DFT results

ScZr7 (Fm-3m) by r2SCAN → imaginary part of the dielectric constant due to interband transitions at 3 eV 16, imaginary part of the dielectric constant due to interband transitions at 5 eV 6.4